Simulation summary

rev-vdW-DF2 predicts that RhH (rhodium monohydride) (space group Fm-3m, #225) has a closest H–H separation of 2.845 Å, a shortest H-Rh interatomic distance of 2.012 Å and a closest Rh–Rh separation of 2.845 Å.